First-principles data

Compound, Space group, Functional, Formation energy [eV/atom]
Cu2La2O6Sr, I4/mmm, SevenNet-0 (machine-learned potential), -2.31
AlAsInSb, P3m1, PBE+D3(BJ), -0.16